First-principles data

According to PBEsol, Zr on an Al site at the Σ9 (221)[1-10] symmetric tilt grain boundary of CsCl-structured NiAl (Γ = 1/0.74 atoms/nm²) (remark: not checked against measurements) has an energy change on moving the solute from a substitutional site in bulk NiAl to the most stable segregation site of -1.03 eV.